When LaGaOSe2 [Pca21, orthorhombic] is calculated with DFT (r2SCAN), the mh* (∥ a) is 0.91 m_e, the hole effective mass along [001] is 0.99 m_e and the effective mass of holes in the b direction is 1.2 m_e.
When Rb2PtBr2Cl4 [I4/mmm] is calculated with r2SCAN+rVV10, the me* (DOS) is 0.62 m_e, the effective density of states for electrons at T = 300 K is 1.2e+19 per cm³, the energy of the next conduction band above the lowest one is 0.97 eV, the valence-band hole effective mass is 1.9 m_e, the density of states effective mass of holes is 5.3 m_e and the VB effective density of states at 300 K is 3.1e+20 per cm³.
We ran DFT (r2SCAN) on RhPtGa4 [P4/mmm, tetragonal] and found that its interband ε2 at 3 eV is 8.7 and its interband ε2 at 5 eV is 4.1.
When Li4AlCrO6 [C2, monoclinic] is calculated with r2SCAN+U, the VB effective density of states at 300 K is 1.3e+20 per cm³, the valence-band separation Ev1 − Ev2 within the VBM spin channel is 0.77 eV and the energy offset to the valence-band maximum of the other spin channel is 0.68 eV.
We ran r2SCAN+U on Cd6FeO8 [I4/mmm] and found that its width of the fully spin-polarized energy window below the VBM is 0.09 eV and its CBM offset between the two spin channels is 0.32 eV.
When La2TeO6 [P21/c, monoclinic] is calculated with DFT (r2SCAN), the effective mass of electrons along the crystallographic b axis is 0.89 m_e, the electron effective mass along a is 0.99 m_e and the me* (⊥ ab) is 1.2 m_e.
We ran r2SCAN+rVV10 on AlPTe4 [P-42c, tetragonal] and found that its occupation n_3p per Al atom is 1.8, its mean energy of the filled aluminum 3p states measured from the valence band edge is -5.20 eV, its occupation n_3p per P atom is 3.3, its mean energy of the filled phosphorus 3p states measured from the valence band edge is -4.72 eV, its occupation n_5s per Te atom is 1.8 and its mean energy of the filled tellurium 5s states measured from the valence band edge is -10.61 eV.
When Ba2ZnSbTe5 [Cmc21, orthorhombic] is calculated with r2SCAN+rVV10, the bulk elastic modulus is 32 GPa.
When BaIr2Sn4 [Pnma] is calculated with DFT (r2SCAN), the atomic volume is 23 Å^3/atom.
We ran r2SCAN+rVV10 on K2Bi2PaS6 [C2/m, monoclinic] and found that its magnetisation μ0M is 0.036 T.
When C12H14N4O5 [P-1, triclinic] is calculated with hybrid DFT (HSE06), the computed energy band gap is 2.8 eV.
We ran r2SCAN+U on CrTiO3 [P1, triclinic] and found that its dE_g/dP is -9.2 meV/GPa, its computed bandgap volume deformation potential αV is 1.96 eV, its computed logarithmic volume derivative of the minimum direct bandgap is 1.35 eV, its logarithmic derivative of the magnetic moment with respect to volume is 0.32 and its bulk modulus B is 214 GPa.